Calculated properties

As measured, Mn5(HPO4)2(PO4)2·4H2O (C2/c) has a density of 3.185 g/cm³ (hureaulite, single crystal, natural mineral, yellow crystals, specific gravity).
Task: estimate the r2SCAN+U result for monoclinic Mn₅(HPO₄)₂(PO₄)₂·4H₂O (C2/c, No. 15).
Answer: mass density 3.19 g/cm³ and signed distance to the hull of all other phases (positive above) -8 meV/atom

Task: estimate the DFT (r2SCAN) result for monoclinic Mg(HCO₂)₂ (P2₁/c, No. 14).
Answer: mass density 2.09 g/cm³, signed distance to the hull of all other phases (positive above) 156 meV/atom and E_coh 5.08 eV/atom

Experiment gives Te (P3121) a cohesive energy of 2 eV per atom (0 K). Experiment gives Te (hexagonal-rhombohedral, P3121) a density of 6.24 g/cm³ (293 K).
Q: What does r2SCAN+rVV10 give for Te (Pm-3m)?
A: The mass density is 6.64 g/cm³, the E_coh is 2.44 eV/atom and the electronic DOS g(E_F) is 0.541 per eV per atom.

Task: estimate the DFT (r2SCAN) result for tetragonal Al1 Mo2 (I4/mmm, No. 139).
Answer: mass density 7.85 g/cm³, E_coh 5.12 eV/atom and electronic DOS g(E_F) 0.88 per eV per atom

Q: What does r2SCAN+rVV10 give for monoclinic Ni1 Pt1 Se2 Si2 (Pm, No. 6)?
A: The mass density is 7.68 g/cm³, the E_coh is 4.86 eV/atom and the electronic DOS g(E_F) is 0.059 per eV per atom.

As measured, TlS (I4/mcm) has a density of 7.61 g/cm³ (tetragonal).
Task: estimate the r2SCAN+rVV10 result for tetragonal TlS (I4/mcm).
Answer: mass density 7.61 g/cm³, signed distance to the hull of all other phases (positive above) -1 meV/atom and E_coh 3.04 eV/atom

Q: What does r2SCAN+rVV10 give for hexagonal Br6 Hg3 Te2 Zr1 (P6₃mc, No. 186) (treated as non-magnetic)?
A: The mass density is 5.86 g/cm³ and the E_coh is 2.76 eV/atom.

Q: What does rev-vdW-DF2 give for tetragonal La1 Sb1 Se1 (P4/nmm, No. 129)?
A: The mass density is 6.75 g/cm³, the signed distance to the hull of all other phases (positive above) is -105 meV/atom and the electronic DOS g(E_F) is 0.08 per eV per atom.

Task: estimate the r2SCAN+rVV10 result for KNaSO4 (P3m1).
Answer: mass density 2.79 g/cm³, signed distance to the hull of all other phases (positive above) 14 meV/atom and E_coh 4.40 eV/atom

Q: What does r2SCAN+rVV10 give for cubic Al1 Lu2 Tc1 (Fm-3m, No. 225)?
A: The mass density is 9.94 g/cm³, the signed distance to the hull of all other phases (positive above) is 103 meV/atom, the E_coh is 5.17 eV/atom and the electronic DOS g(E_F) is 0.46 per eV per atom.

Task: estimate the DFT (r2SCAN) result for orthorhombic Ga1 Ge1 P1 (Pmn2₁, No. 31).
Answer: mass density 4.55 g/cm³, signed distance to the hull of all other phases (positive above) 34 meV/atom and E_coh 3.68 eV/atom

Task: estimate the DFT-LDA result for cubic Ir1 Li1 Mg2 (Fm-3m, No. 225).
Answer: mass density 6.82 g/cm³ and electronic DOS g(E_F) 0.32 per eV per atom

In the lab, C1 Co1 O3 (R-3c) shows a density of 4.13 g/cm³ (given as relative density).
Task: estimate the r2SCAN+U result for rhombohedral C1 Co1 O3 (R-3c, No. 167).
Answer: mass density 4.22 g/cm³ and signed distance to the hull of all other phases (positive above) -152 meV/atom

Task: estimate the vdW-DF-cx result for rhombohedral Nb1 O6 Re1 (R3, No. 146).
Answer: mass density 5.86 g/cm³

Task: estimate the r2SCAN+rVV10 result for rhombohedral Bi1 Pb6 (R-3m, No. 166).
Answer: mass density 11.28 g/cm³, signed distance to the hull of all other phases (positive above) 26 meV/atom, E_coh 3.00 eV/atom and electronic DOS g(E_F) 0.51 per eV per atom

Experiment gives GaSe (hexagonal, P63/mmc) a density of 5.03 g/cm³.
Task: estimate the rev-vdW-DF2 result for epsilon-GaSe.
Answer: mass density 4.94 g/cm³ and signed distance to the hull of all other phases (positive above) -68 meV/atom

As measured, Br2 (solid, Cmce) has a density of 4.05 g/cm³.
Task: estimate the rev-vdW-DF2 result for Br (Cmcm).
Answer: mass density 4.25 g/cm³

Measurements on Fe8N (I4/mmm) find a density of 7.5 g/cm³ (x-ray density).
Task: estimate the DFT (PBE) result for α″-Fe₈N.
Answer: mass density 7.61 g/cm³, signed distance to the hull of all other phases (positive above) 4 meV/atom, E_coh 4.98 eV/atom and electronic DOS g(E_F) 0.66 per eV per atom

Q: What does DFT (r2SCAN) give for rhombohedral As1 Ca2 (R-3m, No. 166)?
A: The mass density is 2.32 g/cm³, the signed distance to the hull of all other phases (positive above) is 150 meV/atom, the E_coh is 3.36 eV/atom and the electronic DOS g(E_F) is 0.56 per eV per atom.

Q: What does rev-vdW-DF2 give for tetragonal Cl1 F3 Ti1 (I4mm, No. 107)?
A: The mass density is 2.64 g/cm³ and the signed distance to the hull of all other phases (positive above) is 59 meV/atom.

Q: What does DFT (r2SCAN) give for tetragonal Fe1 H2 Hf2 (I4/mmm, No. 139)?
A: The mass density is 11.83 g/cm³, the signed distance to the hull of all other phases (positive above) is 49 meV/atom, the E_coh is 4.79 eV/atom and the electronic DOS g(E_F) is 0.34 per eV per atom.

Task: estimate the r2SCAN+rVV10 result for tetragonal Ge1 Po1 Ti1 (P4/nmm, No. 129).
Answer: mass density 8.10 g/cm³, signed distance to the hull of all other phases (positive above) 14 meV/atom, E_coh 4.29 eV/atom and electronic DOS g(E_F) 0.31 per eV per atom

Task: estimate the DFT (r2SCAN) result for C14 LuTc₂.
Answer: mass density 11.65 g/cm³, signed distance to the hull of all other phases (positive above) -143 meV/atom, E_coh 5.90 eV/atom and electronic DOS g(E_F) 1.08 per eV per atom

Q: What does r2SCAN+U give for CuNiV2O6 (P1)?
A: The mass density is 5.39 g/cm³.

Q: What does DFT (r2SCAN) give for Mg4PdAg2Bi (P4/mmm)?
A: The mass density is 6.72 g/cm³, the signed distance to the hull of all other phases (positive above) is 65 meV/atom, the E_coh is 2.67 eV/atom and the electronic DOS g(E_F) is 0.28 per eV per atom.

Task: estimate the r2SCAN+rVV10 result for orthorhombic As2 Cs2 Ni1 (Cmcm, No. 63).
Answer: mass density 4.92 g/cm³, signed distance to the hull of all other phases (positive above) 206 meV/atom, E_coh 2.87 eV/atom and electronic DOS g(E_F) 0.59 per eV per atom

As measured, Be2 Hf1 (P6/mmm) has a density of 8.322 g/cm³ (X-ray density).
Q: What does DFT (r2SCAN) give for cubic Be2 Hf1 (Fd-3m, No. 227)?
A: The mass density is 8.45 g/cm³, the signed distance to the hull of all other phases (positive above) is 98 meV/atom, the E_coh is 4.76 eV/atom and the electronic DOS g(E_F) is 0.42 per eV per atom.

Experimentally, CuCl (F-43m) has a density of 4.136 g/cm³ (nantokite, 298 K) and a cohesive energy of 143 kcal/mol.
Q: What does DFT (r2SCAN) give for zinc-blende CuCl (F-43m, No. 216)?
A: The mass density is 4.28 g/cm³, the signed distance to the hull of all other phases (positive above) is 53 meV/atom and the E_coh is 3.15 eV/atom.

Q: What does DFT (r2SCAN) give for CaRhIn4 (Pmma)?
A: The mass density is 7.24 g/cm³, the signed distance to the hull of all other phases (positive above) is -6 meV/atom, the E_coh is 3.38 eV/atom and the electronic DOS g(E_F) is 0.21 per eV per atom.

Task: estimate the DFT (r2SCAN) result for rhombohedral Ga1 La3 N1 (R-3c, No. 167).
Answer: mass density 6.40 g/cm³, signed distance to the hull of all other phases (positive above) -35 meV/atom, E_coh 4.84 eV/atom and electronic DOS g(E_F) 0.48 per eV per atom

Task: estimate the DFT (r2SCAN) result for TaNb3O10 (P1).
Answer: mass density 6.10 g/cm³, signed distance to the hull of all other phases (positive above) 1 meV/atom and E_coh 6.91 eV/atom

Q: What does DFT (r2SCAN) give for cubic Na₂WO₄?
A: The mass density is 5.20 g/cm³, the signed distance to the hull of all other phases (positive above) is -78 meV/atom and the E_coh is 5.41 eV/atom.